Ir(211) slab with a NO adsorbate layer, supercell area of 1.09 nm² by RPBE//rev-vdW-DF2 → mean energy of adsorption per adsorbed species at 0.9 nm⁻² (more negative = stronger binding, zero = unbound) -2.52 eV, mean energy of adsorption per adsorbed species at 3.7 nm⁻² (more negative = stronger binding, zero = unbound) -2.41 eV, mean energy of adsorption per adsorbed species at 5.5 nm⁻² (more negative = stronger binding, zero = unbound) -2.10 eV, mean energy of adsorption per adsorbed species at 7.3 nm⁻² (more negative = stronger binding, zero = unbound) -1.94 eV, mean energy of adsorption per adsorbed species at 9.1 nm⁻² (more negative = stronger binding, zero = unbound) -1.81 eV, mean energy of adsorption per adsorbed species at 11.0 nm⁻² (more negative = stronger binding, zero = unbound) -1.66 eV
Mo(110) slab with a PF₃ adsorbate layer, supercell area of 1.12 nm² by r2SCAN+rVV10//rev-vdW-DF2 → mean energy of adsorption per adsorbed species at 6.2 nm⁻² (more negative = stronger binding, zero = unbound) -1.67 eV